InGa5B2P8 (space group R3m), -1.6% [0001] uniaxial strain by HSE06 => calculated band gap 0.78 eV
FeInF6 (space group R-3m) by optPBE-vdW (remark: not the ground state) => net magnetic moment 0.62 μB per atom
ZnSnAsP (space group I212121), +2.4% [100] uniaxial strain by LDA (remark: doubtful: the gap is so narrow that the bands may be crossed or inverted) => calculated band gap 0.11 eV
Ca3PbH2 (space group Cmcm) by HSE06 => calculated band gap 0.51 eV